Computed values

When the reaction CF3C2H4SH → C3H4F3S* + H* (by C-H scission) on Mo(110) (clean surface) (simulation cell cross-section 1.12 nm²) is calculated with RPBE//r2SCAN+rVV10 (remark: r2SCAN+rVV10 missed its lab check on barriers), the activation energy Ea referenced to the adsorbed state is 1.11 eV and the ETS relative to the separated reactants is 0.37 eV.